Calculated properties

CdMnCr4Se8 (F-43m), on the lattice of MgMnCr4Se8 by GGA-PBEsol (remark: without LO-TO splitting) => highest phonon wavenumber at q = 0 (without LO–TO splitting) 299 cm-1
Si7Ge9 (P3m1), uniaxial strain ε = +1.6% along [0001] by r²SCAN (remark: without LO-TO splitting) => highest phonon wavenumber at q = 0 (without LO–TO splitting) 482 cm-1
SnGe5 (P3m1) by GFN1-xTB (tight binding) (remark: without LO-TO splitting) => highest phonon wavenumber at q = 0 (without LO–TO splitting) 249 cm-1
TePI (P3m1) by LDA (remark: without LO-TO splitting) => highest phonon wavenumber at q = 0 (without LO–TO splitting) 318 cm-1
Fr2NaInF6 (Fm-3m) by PET-MAD-S 1.6 (machine-learned potential) (remark: without LO-TO splitting) => highest phonon wavenumber at q = 0 (without LO–TO splitting) 415 cm-1
Pd5Al3 (Cmmm) by r²SCAN (remark: without LO-TO splitting) => highest phonon wavenumber at q = 0 (without LO–TO splitting) 359 cm-1
CaMgAsCl (R-3m), under an applied pressure of 1.5 GPa by rVV10 (remark: without LO-TO splitting) => highest phonon wavenumber at q = 0 (without LO–TO splitting) 288 cm-1
NaCuC2 (P4/mmm), +1% equibiaxial strain in (110) by r²SCAN+D4 (remark: without LO-TO splitting) => highest phonon wavenumber at q = 0 (without LO–TO splitting) 1974 cm-1
YAgOS (R-3m) by SevenNet-l3i5 (machine-learned potential) (remark: without LO-TO splitting) => highest phonon wavenumber at q = 0 (without LO–TO splitting) 474 cm-1
Hf4CuGeN2 (P-6m2) by GGA-PBEsol (remark: without LO-TO splitting) => highest phonon wavenumber at q = 0 (without LO–TO splitting) 529 cm-1
Sn4Se3Te (R-3m) by GAM (remark: without LO-TO splitting) => highest phonon wavenumber at q = 0 (without LO–TO splitting) 133 cm-1
In5AlN6 (P31m) by r²SCAN (remark: without LO-TO splitting) => highest phonon wavenumber at q = 0 (without LO–TO splitting) 668 cm-1
SrGaAlTe4 (P4/nbm) by GGA-PBEsol (remark: without LO-TO splitting) => highest phonon wavenumber at q = 0 (without LO–TO splitting) 330 cm-1
RbZnAs (P63/mmc) by PET-OMat-S (machine-learned potential) (remark: without LO-TO splitting) => highest phonon wavenumber at q = 0 (without LO–TO splitting) 218 cm-1
TaW2Mo (Immm) by EAM (force field) (remark: without LO-TO splitting) => highest phonon wavenumber at q = 0 (without LO–TO splitting) 239 cm-1
TlHfS2Cl (P21/m) by GGA-PBEsol (remark: without LO-TO splitting) => highest phonon wavenumber at q = 0 (without LO–TO splitting) 328 cm-1